rutile SnO2 [P42/mnm], In on Sn's site next to interstitial H, charge +1, spin 1/2, about C1 symmetry, nucleus: Sn with 6 O at 2.00 to 2.17 Å, 2.17 Å from the atom with the most spin
functional: r2SCAN on HSE06 geometries
remark: the isotropic part lacks core polarization
Fermi contact term of the ¹¹⁹Sn hyperfine interaction: 124 MHz
anisotropic ¹¹⁹Sn hyperfine coupling constant b (A∥ = a + 2b): 4.22 MHz